Na4TlI5 in Immm, No. 71 was studied in PET-MAD-S 1.6+D3(BJ) (machine-learned potential), where its volume per atom equals 34 Å3/atom.